1. Bi$_{3}$In$_{3}$SbTl (Amm2, #38), substitutional Zn on the In site (4-fold site), with 16.7% zinc: DFT-PBEsol D(E) averaged from about 0.4 eV below to about 0.4 eV above E$_{F}$ 0.438 states/eV per atom
2. zeta-C$_{3}$Nb$_{4}$, (11$\bar{2}$0) surface plane, 4.7 Å thick: PET-OMAD-S (machine-learned potential) γ$_{surf}$ 3.2 J m⁻²
3. silicon arsenide (SiAs), two-dimensional crystal: DFT-HSE06 electron affinity 3.5 eV
4. AuCuIn (Cmcm, #63): SevenNet-l3i5 (machine-learned potential) Hill-averaged shear modulus G$_{H}$ 13.85 GPa, polycrystalline Young's modulus (Hill) 39.66 GPa, Poisson's ratio (Hill) 0.432, speed of sound (longitudinal, polycrystalline) 3.127 km/s, S-wave velocity of the polycrystalline material 1.081 km/s, elastic-constant Debye temperature T$_{D}$ 140.8 K
5. Cd2Zn2SeS3 (Fmm2): DFT-PBE V/N 24 Å^3/atom
6. 1T-hafnium disulphide, two-dimensional crystal, number of layers: 1: HSE06@PBE theoretical minimum direct band gap 3.159 eV
7. AlN$_{2}$Sc (R$\bar{3}$m, #166), (10$\bar{1}$0) surface plane, 5.2 Å thick: DFT-PBE (remark: doubtful: it includes the strain energy of another functional's geometry) γ$_{surf}$ 2.9 J m⁻²
8. F$_{2}$O$_{4}$SbTa (I$\bar{4}$2m, #121): DFT (LDA) (remark: doubtful: it includes the strain energy of another functional's geometry) formation energy from the elements -2.5 eV atom⁻¹
9. NaLi3C2O6 (C2/m): DFT-r2SCAN average electron effective mass 0.74 m_e
10. Mo$_{4}$SSe$_{5}$Te$_{2}$ (Pm, #6), neutral S-on-Te antisite defect (site 1 of 2), 24 atoms per supercell, pure elements as reference: PBE+D3(BJ) energy of formation -1.3 eV
11. Ga4Se3S, sheet: DFT-PBEsol average nearest-neighbor distance 2.408 Å, vertical distance between the top and bottom atoms 4.864 Å, unit-cell parameter a 7.420 Å, lattice parameter b 12.85 Å, average distance from S to its 3 nearest neighbors 2.363 Å, average distance from Se to its 3 nearest neighbors 2.464 Å
12. La2NiS4 (I4/mmm): MACE-MPA-0 (machine-learned potential) min. optical phonon freq. at Γ (imag. as negative) 23.18 cm^-1